First-principles data

When an O atom (neighbours Ga at 1.82 Å (which has 4 O), Zn at 1.93 Å (4 O), Zn at 1.94 Å (4 O)) in amorphous ternary oxide containing gallium and zinc in a mole ratio of 2 to 1 (defect-free, melt-quenched sample 2) is calculated with LAK ΔSCF on r²SCAN geometries (remark: not checked against measurements; a learned potential made the glass), the core-level O 1s binding-energy shift (relative to its element's mean in the defect-free film) is -0.26 eV.
We ran ωB97M-V//ωB97X-D3(BJ) on the gas-phase dissociation SiCl2(C2H4)⁺ → SiCl(C2H4) + Cl⁺ (remark: not checked against measurements) and found that its dissociation energy at 0 K is 9.02 eV.
We ran rev-vdW-DF2 on thiophene adsorbed on TiN(111), with a full layer of O in the places of the next N (molecularly adsorbed at 1.08 per nm²) (remark: not checked against measurements; an idealized termination) and found that its adsorption energy (negative if bound) is -0.41 eV.
When CH₂N(CH₂)CH₂C(CH₂)O* dissociation into CH₂C(CH₂)O* and CH₂NCH₂* on Cu(111) is calculated with rev-vdW-DF2, the C-N distance in the transition state (breaking bond) is 2.20 Å, the magnitude of the transition state's imaginary frequency (rigid slab) is 285 cm-1, the net Bader charge on the adsorbate in the transition state is -0.93 e and the zero-point correction to the forward barrier is -0.13 eV.
We ran transition-state theory on rev-vdW-DF2//r²SCAN+rVV10 (no better than guessing on published processes) on the initial uptake of methylsilane with no inhibitor on Si0.5Ge0.5(100)-(2×1), with one Cl on each dimer atom versus amorphous SiO2 with 4.1 OH per nm² (gas-phase precursor at a pressure of 10 Pa) (remark: this method missed its lab check on sticking probabilities; first steps on ideal surfaces, not a film's selectivity; one patch of a glass that a learned potential made; the limits are for a further step that takes 1 s or no time; the slab has a lower form; this approach missed its lab check on selectivity) and found that its lower limit of log10 of the uptake rate on Cl-terminated SiGe over that on SiO2 (400 °C) is -9.1, its lower limit of log10 of the uptake rate on Cl-terminated SiGe over that on SiO2 (500 °C) is -9.6, its lower limit of log10 of the uptake rate on Cl-terminated SiGe over that on SiO2 (600 °C) is -9.9, its upper limit of log10 of the uptake rate on Cl-terminated SiGe over that on SiO2 (400 °C) is 0.3, its upper limit of log10 of the uptake rate on Cl-terminated SiGe over that on SiO2 (500 °C) is 0.3 and its upper limit of log10 of the uptake rate on Cl-terminated SiGe over that on SiO2 (600 °C) is 0.4.
When fcc copper(111) electrodes sandwiching roughly 5 Å of melt-quenched TiN (lowest-energy sample out of 3 small ones, listed bottom-up, close-packed directions aligned, the two leads aligned) is calculated with r2SCAN meta-GGA (remark: a learned potential made the glass; the film has reacted with the leads), the net Bader charge per area of the lower Cu is -2.7 e/nm², the net Bader charge per area of the TiN is 2.5 e/nm² and the net Bader charge per area of the upper Cu is 0.2 e/nm².
When the gas-phase dissociation CuCl(CO)⁻ → Cu(CO)⁻ (as loosely held pieces) + Cl is calculated with ωB97M-V//ωB97X-D3(BJ) (remark: not checked against measurements; a ground state's spin is unsure), the dissociation energy at 0 K is 4.91 eV.
When an aluminum self-interstitial (Alᵢ) in AlN (charge 0, spin 1/2, about Cs symmetry, nucleus: Al with 4 N at 1.87 to 1.91 Å, 2.83 Å from the atom with the most spin) is calculated with PBEsol on HSE06 geometries, the quadrupole coupling eQVzz/h of ²⁷Al is -2.33 MHz and the net spin on the atom (in its Voronoi cell) is 0.009 electrons.